Simulation summary

| crystal | symmetry | case | method | remark | result |
|---|---|---|---|---|---|
| AgAl3Cu3 | R3 | - | vdW-DF2 | - | electronic density of states near the Fermi level (within about 0.4 eV) 0.311 states/eV per atom |
| FeV11 | Immm | - | AM05 | - | electronic density of states near the Fermi level (within about 0.4 eV) 1.367 states/eV per atom |
| AgAuNb16 | C2/m | - | DFT-PBEsol | - | electronic density of states near the Fermi level (within about 0.4 eV) 0.942 states/eV per atom; modulus of rigidity (Hill average) 50.40 GPa; modulus of elasticity (Hill average) 138.6 GPa; Poisson's ratio from the Hill-averaged bulk and shear moduli 0.375; polycrystalline longitudinal elastic wave velocity v_l 5.163 km s⁻¹; transverse elastic wave velocity in the polycrystal 2.309 km s⁻¹ |
| C3CsMnN3 | Fm-3m | uniaxial [111] strain of -2.25%, laterally clamped | DFT-PBEsol | - | electronic density of states near the Fermi level (within about 0.4 eV) 0.229 states/eV per atom; degree of spin polarisation around E_F -89.50 %; maximum local spin moment 1.443 μ_B; energy relative to the unstrained structure 2.744 meV per atom; σ (uniaxial, tension positive) -2.365 GPa |
| S2TaTe2W | P3m1 | (0001)-plane biaxial strain: -1.2% | r2SCAN+D3(BJ) | doubtful: the average over energy may be far from the value at the Fermi level itself, and can even change the other way | electronic density of states near the Fermi level (within about 0.4 eV) 0.486 states/eV per atom |
| Al3S4 | Fd-3m | - | DFT (LDA) | - | electronic density of states near the Fermi level (within about 0.4 eV) 0.235 states/eV per atom; energy difference ΔE with respect to the C2/m phase -22.64 meV per atom |
| As4HfNi8Zr | Cmmm | +2% (100) biaxial strain, out-of-plane dimension fixed | DFT-PBEsol | - | electronic density of states near the Fermi level (within about 0.4 eV) 0.745 states/eV per atom; energy relative to the unstrained structure 13.32 meV per atom; mean in-plane stress σ_∥ (positive = tensile) 8.030 GPa |
| MnFe8Pd2Ni | Pmm2 | +1.2% uniaxial strain along [001] | DFT-HSE06 | - | electronic density of states near the Fermi level (within about 0.4 eV) 0.345 states/eV per atom; degree of spin polarisation around E_F -50.33 %; maximum local spin moment 3.654 μ_B |
| Se2Te6TiZr3 | P2/m | - | r2SCAN+D3(BJ) | doubtful: the average over energy may be far from the value at the Fermi level itself, and can even change the other way | electronic density of states near the Fermi level (within about 0.4 eV) 0.295 states/eV per atom |
| BaGeHgSr | F-43m | - | DFT (LDA) | - | electronic density of states near the Fermi level (within about 0.4 eV) 0.255 states/eV per atom |
| MgNiPt2 | P4/mmm | treated as non-magnetic | HSEsol | - | electronic density of states near the Fermi level (within about 0.4 eV) 0.697 states/eV per atom |
| C4N5S3 | P-1 | under an applied pressure of 1 GPa | r2SCAN+D3(BJ)-ATM | - | electronic density of states near the Fermi level (within about 0.4 eV) 0.173 states/eV per atom |